Computed values

| Crystal | Space group | Case | Functional | Remark | Result |
|---|---|---|---|---|---|
| monoclinic In2Mg3O8Sn | #8 | neutral magnesium vacancy (site 1 of 3), 28-atom cell | r2SCAN+D3(BJ)-ATM | - | total magnetization of the cell 2 μ_B; maximum local spin moment 0.786 μ_B |
| rhombohedral Br6MnRb4 | #167 | neutral hydrogen interstitial, 44-atom cell | DFT-LDA | - | total magnetization of the cell 19 μ_B; maximum local spin moment 4.790 μ_B |
| trigonal As2Sr3 | #164 | germanium on the arsenic site, 1 in 12 | B3PW91 | - | total magnetization of the cell 1 μ_B; maximum local spin moment 0.237 μ_B |
| beta-Ga2Se3 | - | copper on the gallium site (site 2 of 2), 1 in 12 | r2SCAN+rVV10 | doubtful | total magnetization of the cell 0.111 μ_B; maximum local spin moment 0.110 μ_B |
| hexagonal Co3Ga2La | #191 | indium on the gallium site, 1 in 12 | r²SCAN | doubtful: two programs disagree under PBEsol | total magnetization of the cell 17.52 μ_B |
| monoclinic Al15Fe9O32 | #12 | chlorine on the oxygen site (site 11 of 12), 1 in 32 | HSE12 | not the ground state | total magnetization of the cell 36 μ_B; maximum local spin moment 3.667 μ_B |
| trigonal Ge3Si | #156 | phosphorus on the silicon site (site 1 of 4), 1 in 12 | r²SCAN | doubtful | total magnetization of the cell 0.250 μ_B; maximum local spin moment 0.023 μ_B |
| Sn3Si4Ge7 | R3 | neutral Ge vacancy (site 2 of 3), 28-atom cell | r²SCAN | doubtful: a label or description may not fit the structure that was computed | total magnetization of the cell 0.500 μ_B; maximum local spin moment 0.208 μ_B |